## the reaction SiI2N(C(CH3)(NCH(CH3)2))(CH(CH3)2)* → SiIN(C(CH3)(NCH(CH3)2))(CH(CH3)2)* + I* on Ni/Si-terminated NiSi(010) (axes b < a < c)
harmonic transition-state theory on r²SCAN+rVV10//rev-vdW-DF2 results
remark: the same calculation in rev-vdW-DF2 missed its lab check on barriers
log₁₀ of the forward rate constant kf (s⁻¹) at 200 °C: 12.0
log₁₀ of the forward rate constant kf (s⁻¹) at 300 °C: 12.2
log₁₀ of the forward rate constant kf (s⁻¹) at 400 °C: 12.3
lg(k_rev/s⁻¹) at 300 °C, site-normalised, unit coverages: 4.4

## Ir(100): Ir(CH₃C(O)CHC(CH₂)O)(CO)₂* -> Ir(CO)₂* + CH₃C(O)CHC(CH₂)O*
harmonic transition-state theory on optB88-vdW//rev-vdW-DF2 results
remark: the same calculation in rev-vdW-DF2 missed its lab check on barriers; no saddle was found on the path
log₁₀ of the forward rate constant kf (s⁻¹) at 200 °C: 8.4
log₁₀ of the forward rate constant kf (s⁻¹) at 300 °C: 9.4
log₁₀ of the forward rate constant kf (s⁻¹) at 400 °C: 10.1
lg(k_rev/s⁻¹) at 300 °C, site-normalised, unit coverages: 7.8

## scission of chemisorbed Ru(PF₃) into adsorbed Ru and adsorbed PF₃ on Al/Ru-terminated RuAl(110)
harmonic transition-state theory on r²SCAN+rVV10//rev-vdW-DF2 results
remark: the same calculation in rev-vdW-DF2 missed its lab check on barriers; the slab's lower magnetic state isn't used
log₁₀ of the forward rate constant kf (s⁻¹) at 200 °C: 10.5
log₁₀ of the forward rate constant kf (s⁻¹) at 300 °C: 10.8
log₁₀ of the forward rate constant kf (s⁻¹) at 400 °C: 11.0
lg(k_rev/s⁻¹) at 300 °C, site-normalised, unit coverages: 5.3

## reaction Rh(acac)3* → Rh(acac)2* + acac* on Rh(111) precovered with 3.2 C₂H₅ per nm², 1.57 nm² cell, acac: acetylacetonate
harmonic transition-state theory on optB88-vdW//rev-vdW-DF2 results
remark: the same calculation in rev-vdW-DF2 missed its lab check on clean surfaces' barriers; DFT didn't follow the whole path; may be too fast, as any rise to the separated fragments isn't counted
log₁₀ of the forward rate constant kf (s⁻¹) at 200 °C: -2.3
log₁₀ of the forward rate constant kf (s⁻¹) at 300 °C: 0.5
log₁₀ of the forward rate constant kf (s⁻¹) at 400 °C: 2.5

## Mo(CH₂CHCHCH₂)₃* → Mo(CH₂CHCHCH₂)₂(CH₂CHCHCH)* + H* on Mo(110) with 11.4 × 10¹⁴ H atoms/cm² present beforehand, surface cell area 1.75 nm²
harmonic transition-state theory on r²SCAN+rVV10//rev-vdW-DF2 results
remark: the same calculation in rev-vdW-DF2 missed its lab check on clean surfaces' barriers; the barrier may be far too high, as the path may not begin at the reactant's lowest pose; may be too fast, as any rise to the separated fragments isn't counted
log₁₀ of the forward rate constant kf (s⁻¹) at 200 °C: 1.8
log₁₀ of the forward rate constant kf (s⁻¹) at 300 °C: 3.8
log₁₀ of the forward rate constant kf (s⁻¹) at 400 °C: 5.2
log10(sr) at 300 °C, with sr the reactive sticking coefficient without blocking by the layer: 0.0

## SiBrCl_ads → SiBr_ads + Cl_ads on silicon-terminated Mo₅Si₃(110)
harmonic transition-state theory on rev-vdW-DF2 results
remark: this method missed its lab check on barriers
log₁₀ of the forward rate constant kf (s⁻¹) at 200 °C: 4.5
log₁₀ of the forward rate constant kf (s⁻¹) at 300 °C: 5.9
log₁₀ of the forward rate constant kf (s⁻¹) at 400 °C: 6.9
lg(k_rev/s⁻¹) at 300 °C, site-normalised, unit coverages: 3.1

## the reaction C6H6* → cyclo[CCHCHCHCHCH]* + H* on Mo/Si-terminated tetragonal MoSi2(110)
harmonic transition-state theory on r²SCAN+rVV10//rev-vdW-DF2 results
remark: the same calculation in rev-vdW-DF2 missed its lab check on barriers
log₁₀ of the forward rate constant kf (s⁻¹) at 200 °C: 5.1
log₁₀ of the forward rate constant kf (s⁻¹) at 300 °C: 6.2
log₁₀ of the forward rate constant kf (s⁻¹) at 400 °C: 7.0
lg(k_rev/s⁻¹) at 300 °C, site-normalised, unit coverages: 6.4
log10 of the probability of reaction per surface impingement from the gas at 300 °C: -2.5

## CHCHNH₂_ads → CHCHNH_ads + H_ads on aluminum-terminated NiAl(100)
harmonic transition-state theory on rev-vdW-DF2 results
remark: this method missed its lab check on barriers
log₁₀ of the forward rate constant kf (s⁻¹) at 200 °C: 2.4
log₁₀ of the forward rate constant kf (s⁻¹) at 300 °C: 4.4
log₁₀ of the forward rate constant kf (s⁻¹) at 400 °C: 5.8
lg(k_rev/s⁻¹) at 300 °C, site-normalised, unit coverages: -0.9